Computed values

With r²SCAN with a full core hole, we obtain for an O atom (neighbours Ga at 1.82 Å (which has 4 O), Ga at 1.83 Å (4 O), In at 2.11 Å (6 O)) in In-Ga-Zn oxide (amorphous, 3:2:1 metal atomic ratio) (non-defective cell, melt-quench realization 4, spectrum broadened by 1 eV, photon energies calibrated using the experimental ZnO peak) (remark: such values missed their lab check; a learned potential made the glass) an oxygen K-edge XAS onset (0.25 Mb cross-section threshold) of 532.43 eV, an E_centroid (O K-edge XAS, 528–548 eV) of 539.03 eV, a photon energy of the 1st of 2 absorption maxima at the oxygen K edge of 534.3 eV and an energy of the 2nd of 2 peaks in the O K-edge XANES of 537.7 eV. With r²SCAN, we obtain for GaP (F-43m) with Te on 6.25% of the P sites (1.5×10²¹ cm⁻³) (periodic array of neutral dopants, at the undoped r2SCAN lattice, site symmetry -43m) (remark: not checked against measurements) an average Te nearest-neighbor distance of 2.642 angstrom, a Te off-centering distance of 0.00 angstrom and a mean NN distance dNN of the replaced atom (undoped host) of 2.361 angstrom. Calculations on a Zn atom (with a share of the trapped electrons; neighbours O at 2.05, 2.08 and 2.34 Å; H at 2.16 Å; nearest metal Zn at 2.52 Å; 1.7 Å from the defect) at an O vacancy holding one H (charge -1; as H on metal; the missing O was bonded to 1 In and 3 Zn; nearest metals Zn at 1.7 Å, Zn at 1.9 Å, In at 2.1 Å, Zn at 2.6 Å and Zn at 2.9 Å) in amorphous In-Zn oxide (In:Zn = 1:5) with r²SCAN (remark: such values missed their lab check; a learned potential made the glass; it may ionize in a larger cell; metals trap two of the electrons, and in HSE06 such forms are almost never as stable as charge +1; the sign means little, as η is near 1) yield a C_Q (e²qQ/h) of ⁶⁷Zn of -18.9 MHz and an asymmetry ηQ of the quadrupole coupling tensor of 0.94. Calculations on the band of the bend of CH bonded to two C and two W (mixed with the bend of CH bonded to two C and W; the highest in wavenumber of 5 such; 2 modes per cell) at the reacting site after the step RuCp2 → Ru(C5H5)* + C5H5* on adsorbate-free W(110) (simulation cell of 1.1 nm²) with rev-vdW-DF2 (remark: such values missed their lab check in r2SCAN+rVV10; the product may have lower forms) yield an intensity-weighted average harmonic wavenumber of 1267 cm⁻¹. Calculations on the reaction SiH3CH3* → CH3* + SiH3* on Si-terminated Mo3Si(110) precovered with 7.4 Br per nm² (1.35 nm² cell) with optB88-vdW//rev-vdW-DF2 (remark: the same calculation in rev-vdW-DF2 missed its lab check on clean surfaces' barriers; it binds differently on the clean surface) yield a transition-state energy relative to that on the clean surface, both referenced to the gas phase of 1.58 eV. With RPBE//rev-vdW-DF2, we obtain for SiH2Cl2 adsorbed on Si-terminated MnP-structured RhSi(011) (b < a < c) precovered with 12.6 Si nm⁻² (A = 1.58 nm²) (remark: the same calculation in rev-vdW-DF2 missed its lab check on clean surfaces; an adsorbed state may be short-lived; the search may have missed a lower arrangement of the layer) an adsorption energy penalty vs. the clean surface (positive = weaker binding) of -0.01 eV. Calculations on a free-standing (111) film of 6 cation layers cut from polar orthorhombic (Pca21) HfO2 (polar axis c, with 1 × (OH⁻ added on the positive face and H⁺ added on the negative face), doped with 2 N for O and 1 O vacancy per 45 Å² cell, dopants in the outermost cation layer at the polarization's positive face) with PBEsol on r²SCAN+rVV10 geometries (remark: not checked against measurements; includes a lasting rearrangement of the host) yield a N solution energy E_sol (NH3 as source, H2O as by-product) of 1.938 eV per N. With r²SCAN, we obtain for wurtzite-structure Al0.75Sc0.25N containing 4.17 at.% magnesium and 4.17 at.% silicon relative to total cations (zero stress, single Al32Sc12Si2Mg2N48 SQS, homogeneous polarization switching via the nonpolar h-BN-like phase) (remark: not checked against measurements) a barrier height for polarization switching of 132.1 meV per formula unit, an energy of the switched state referenced to the as-built state, dopants staying on the same sites of 9.0 meV per formula unit and a Ps along c (ΔP/2) of 116.7 μC cm⁻². Calculations on a defect pair of the Cu vacancy and the F interstitial in monoclinic AlCu (space group C2/m, No. 12) (Cu vacancy at the 4i site, nearest neighbor Al at 2.38 Å, β = 125°) with RPBE (remark: not checked against measurements; a lower pair with a displaced host atom isn't counted) yield a ΔEf relative to the most stable F site (Cu-rich limit set by E_f = 0 for a native defect) of 0.00 eV, a ΔEf relative to the most stable F site (Al-rich limit set by E_f = 0 for a native defect) of 0.00 eV and a defect formation energy relative to the lowest-energy F site, with chemical potentials halfway between their extremes of 0.00 eV. With r²SCAN+rVV10, we obtain for perovskite BaZrO3 with 2 Sc for Zr and 1 O vacancy in 8 formula units (lowest arrangement found, stress-free, space group P4/mmm, pseudocubic axes a ≤ b ≤ c) (remark: this method missed its lab check; functionals disagree on whether it's polar; its symmetry isn't settled) a soft-mode wavenumber along a of 124 cm⁻¹, a soft-mode frequency along the b axis of 124 cm⁻¹, a frequency of the c-polarised soft phonon of 105 cm⁻¹, a soft-mode fraction of the ionic dielectric tensor component ε_ion,aa of 0.34, a fractional soft-mode contribution to ε_ion along b of 0.34 and a proportion of the ionic dielectric response along c arising from the soft phonon of 0.55. Calculations on a Ga atom (bonded to 4 O; 3.39 Å from the defect) at an O vacancy (charge +2; the missing O was bonded to 1 In and 2 Ga; nearest metals Ga at 2.6 Å, In at 2.6 Å, Ga at 2.8 Å, Ga at 3.0 Å and Ga at 3.2 Å) in amorphous In-Ga-Zn oxide (In:Ga:Zn = 1:4:1) with r²SCAN (remark: such values missed their lab check; a learned potential made the glass) yield a C_Q (e²qQ/h) of ⁷¹Ga of 15.8 MHz and an asymmetry ηQ of the quadrupole coupling tensor of 0.32. With r²SCAN+rVV10, we obtain for one Ne atom in MgAl2O4 (amorphous) (guest in the most stable position of one cell, its centre 2.46 Å from the nearest atom of the empty glass, nearest guest–host pair Ne–Al at 2.51 Å) (remark: not checked against measurements; a learned potential made the glass) an E_sol (vs. free gas, < 0 if bound) of 0.37 eV and a solution-energy zero-point correction ΔE_ZPE of 0.04 eV. Calculations on the reaction SiH3CH3* → SiH2CH3* + H* on Si-terminated PtSi(011) (axes b < a < c) precovered with 3.8 CH2CHCH2 per nm² (1.58 nm² cell) with rev-vdW-DF2 yield a r(Si···H) of the scissile bond in the transition structure of 1.66 angstrom, a magnitude of the imaginary frequency at the transition state in the rigid-slab approximation of 150 cm⁻¹, a q_Bader(ads) at the TS of 0.11 e and a ΔE_ZPE‡ for the forward reaction of -0.02 eV. With r²SCAN, we obtain for Si on Ga's site next to interstitial N in wurtzite GaN (space group P63mc) (charge +1, Cs symmetry, atom: the defect's N, with 1 N, 1 Si and 1 Ga as neighbours) an on-site force constant along the stiffest axis (all other atoms fixed) of 52.8 eV/Å², an on-site force constant along the intermediate principal axis (all other atoms fixed) of 29.4 eV/Å² and a smallest eigenvalue of the on-site force-constant matrix with all other atoms held fixed of 4.21 eV/Å². Calculations on interstitial Ca diffusion in C-type scandia (path: the lowest for long-range travel, charge +2) with r²SCAN (remark: a rival form or path lies close; not checked against measurements) yield an energy barrier to migration with the cell volume changed hydrostatically by -1.5% of 2.347 eV, an energy barrier to migration with the cell volume changed hydrostatically by +1.5% of 2.157 eV, a minimum hopping barrier among orientations at ε_biaxial = -2% in the (001) plane of 2.253 eV, a minimum hopping barrier among orientations at ε_biaxial = +2% in the (001) plane of 1.860 eV, a minimum hopping barrier among orientations at ε = -1% under uniaxial stress σ ∥ [110] of 2.172 eV and a minimum hopping barrier among orientations at ε = +1% under uniaxial stress σ ∥ [110] of 2.110 eV. Calculations on Mg at the Σ11(113)[1-10] STGB in bcc Mo (1.01 solute atoms/nm²) with RPBE (remark: the same calculation in r2SCAN missed its lab check) yield a ΔE_seg of the lowest-energy segregation site vs. the most stable bulk Mo site (negative = favourable) of -1.11 eV. Calculations on an In atom (neighbours O at 1.99, 2.20, 2.21 and 2.59 Å; H at 2.07 Å; nearest metal Ga at 3.02 Å; 1.75 Å from the defect) with the most spin in its sphere at an O vacancy holding one H (charge 0; as H on metal; the missing O was bonded to 2 In and 2 Ga; nearest metals In at 1.8 Å, Ga at 2.1 Å, In at 2.5 Å, Ga at 2.9 Å and In at 3.0 Å) in amorphous In-Ga oxide (In:Ga = 2:1) with LAK on r²SCAN geometries (remark: a learned potential made the glass; it may ionize in a larger cell; this form is never the stable one in HSE06) yield a s-orbital spin population in the atom's PAW sphere of 0.106 electrons, a p component of the local spin magnetization in the PAW sphere of 0.078 electrons and an atomic d spin population ρd within the PAW radius of 0.006 electrons. Calculations on an O atom (bonded to 1 In and 2 Ga; 2.72 Å from the defect) at interstitial H (charge -1; as H on metal; nearest metals In at 1.7 Å, In at 3.0 Å, Ga at 3.1 Å, Ga at 3.3 Å and Ga at 3.6 Å) in In-Ga-Zn oxide (amorphous, 2:3:1 metal atomic ratio) with r²SCAN (remark: not checked against measurements; a learned potential made the glass; usually not the lowest form at this charge; without the cell's charged background, about 0.2 eV higher per unit of positive charge; with the core hole its sign may differ) yield an initial-state O 1s binding energy relative to the average for oxygen in the defect-free film of 0.23 eV and an O 1s binding energy shift without final-state effects, relative to the same atom in the absence of the defect of -0.11 eV. With GGA-PBEsol, we obtain for a CuYP2S6 monolayer isostructural with monolayer CuInP2S6 (undistorted form, lattice and atoms fully relaxed) (remark: not checked against measurements) an E_rel (reference: polar phase) of 139.20 meV per 10-atom cell. With r²SCAN+rVV10 on rev-vdW-DF2 geometries, we obtain for an ordered monolayer of the phosphonic acid C8H19O3P (R-PO(OH)2 → RPO3H* + ½ H2, R = octyl) on bare Ti(0001) substrate (remark: this kind of calculation missed its lab check; r2SCAN+rVV10's magnetism here may be an artefact; at one density or more, without spin, though the layer may be magnetic; at one density or more, a packing with broken molecules is lower, so the layer may not last; at one density or more, a packing that reacted further is lower, so the layer may not last) a packing density with the lowest energy per molecule among 3.37, 3.85 and 4.49 of 4.49 molecules/nm². Calculations on an O atom (bonded to 2 In and 1 Ga at 1.93 to 2.13 Å) in amorphous In-Ga-Zn oxide (In:Ga:Zn = 10:1:1) (defect-free, quenched sample 5) with HSE06 on r²SCAN geometries (remark: such values missed their lab check; a learned potential made the glass) yield a C_Q(¹⁷O) of -4.38 MHz. Calculations on a Zn atom (bonded to 4 O; 2.78 Å from the defect) at interstitial H (charge +1; as a hydroxyl; nearest metals Zn at 2.3 Å, Ga at 2.3 Å, Zn at 2.8 Å, Ga at 2.9 Å and Ga at 3.0 Å) in In-Ga-Zn oxide (amorphous, 1:3:2 metal atomic ratio) with LAK on r²SCAN geometries (remark: such values missed their lab check; a learned potential made the glass; includes a lasting rearrangement of the glass) yield a C_Q (e²qQ/h) of ⁶⁷Zn of 33.0 MHz. With r²SCAN, we obtain for c-SrTiO3:W (Pm-3m) with W_Ti on 12.5% of Ti sites, 2.1×10²¹ cm⁻³ (periodic dopants in charge state q = 0, undoped lattice parameters from r2SCAN, w/o SOC) (remark: the same calculation in HSE06 missed its lab check) an optical effective mass for the same electron doping modeled by a rigid Fermi-level shift in the undoped host of 0.860 m0 and an unscreened plasma energy Ep for an equal density of conduction electrons in the frozen band structure of the undoped crystal of 2.59 eV. Calculations on inward diffusion of O at the Al-terminated NiAl(100) surface (1.5 O atoms/nm², from its most stable site on the surface to that up to 2.15 Å deep) with r²SCAN+rVV10 on rescaled rev-vdW-DF2 geometries (remark: not checked against measurements; run without spin, though it may be magnetic) yield an overall electronic energy barrier (w/o ZPVE) of 3.55 eV. Calculations on an O atom (neighbours Ga at 1.81 Å (which has 4 O), Zn at 1.84 Å (3 O), Zn at 1.91 Å (4 O)) in amorphous InGaZnO4 of low density (4.75 g/cm³) (defect-free, quenched sample 7, 1 eV broadening, energy scale calibrated to ZnO's measured peak) with r²SCAN with half a core hole (remark: such values missed their lab check; a learned potential made the glass) yield an oxygen K-edge XAS onset (0.25 Mb cross-section threshold) of 532.73 eV, an E_centroid (O K-edge XAS, 528–548 eV) of 539.11 eV, a photon energy of the 1st of 2 absorption maxima at the oxygen K edge of 537.1 eV and an energy of the 2nd of 2 peaks in the O K-edge XANES of 542.7 eV. With r²SCAN-D4/SMD//B3LYP-D4, we obtain for the aqueous oxidation of the Ge-H bond of Ge(SiH3)3-H (a SiGe cluster model) by H2O2 with HCl (3 additional explicit water molecules, 1 M preassociated etchant, single-step oxidation) (remark: this method missed its lab check) a ΔG of the reactant complex vs. separated reactants (25 °C) of 31.7 kJ mol⁻¹, a ΔG‡ relative to separated reactants for Ge-O bond formation, H-O bond formation, Ge-H bond breaking, O-O bond breaking and H transfer, 25 °C of 75.3 kJ mol⁻¹ and a relative Gibbs energy of the post-reaction complex (25 °C, separated reactants as zero) of -349.0 kJ mol⁻¹. With optB88-vdW on rev-vdW-DF2 geometries, we obtain for an ordered monolayer of the alcohol C8H18O (R-OH → RO* + H*, R = octyl, H* on a surface anion) on bare tetragonal SrTiO3(001), TiO2-ended (3.3 molecules per nm², 1 per cell) (remark: this kind of calculation missed its lab check; such changes were mostly too negative) a work function change upon coating (vacuum level shift, no band bending) of -0.67 eV. With r²SCAN molecular dynamics, we obtain for a primary knock-on molybdenum atom in molybdenum disulphide (MoS2) (2H, atom with 6 S neighbours, 150-atom supercell, 0 K, lattice constants from r2SCAN+rVV10, PKA direction ≈3° from [10-10], 65° from the direction to a bonded neighbour, path passing 1.4 Å from the Mo atom 2.8 Å along it, one MD run with a 51.4 eV PKA) a displacement of the primary knock-on atom from its lattice site at 69.03 fs of 3.87 angstrom, a displacement of the primary knock-on atom from its lattice site at 103.77 fs of 4.01 angstrom, a displacement of the primary knock-on atom from its lattice site at 150.85 fs of 3.90 angstrom, a displacement of the primary knock-on atom from its lattice site at 228.98 fs of 3.12 angstrom, a displacement of the primary knock-on atom from its lattice site at 340.24 fs of 3.71 angstrom and a displacement of the primary knock-on atom from its lattice site at 509.25 fs of 3.19 angstrom. Calculations on interstitial H in amorphous In-Sn oxide (In:Sn = 1:1) (mean over sites) with DD-PBE0 (remark: a learned potential made the glass; not checked against measurements) yield a charge transition level ε(+1/-1) below the CBM with the -1 state restricted to the hydride of -1.20 eV. Calculations on gaseous RuH2(SiH2Cl)Cl(PF3)3 with ωB97X-D3(BJ) yield a permanent electric dipole moment (μ) of 2.97 D. With DD-RSH-CAM, we obtain for the Au interstitial in rhombohedral LAO (remark: a lower state may be missing; spin-orbit coupling matters here, and is left out; less sure for a partly filled d or f shell; r2SCAN misplaces the host's 4f levels; the host's gap may be too wide; this method missed its lab check) an ε(+3/+2) − Ev of 2.56 eV, an Ec − ε(+3/+2) of 3.86 eV, an ε(+2/+1) − Ev of 2.81 eV and an Ec − ε(+2/+1) of 3.61 eV. Calculations on a Ga atom (bonded to 4 O; 3.62 Å from the defect) at an O vacancy (charge +2; the missing O was bonded to 2 Ga and 1 Zn; nearest metals Ga at 1.7 Å, Ga at 2.0 Å, Zn at 2.3 Å, Ga at 2.6 Å and Ga at 2.7 Å) in Ga-Zn-O in the amorphous phase (Ga:Zn at. ratio 1:1) with LAK on r²SCAN geometries (remark: such values missed their lab check; a learned potential made the glass) yield a C_Q (e²qQ/h) of ⁷¹Ga of -14.5 MHz.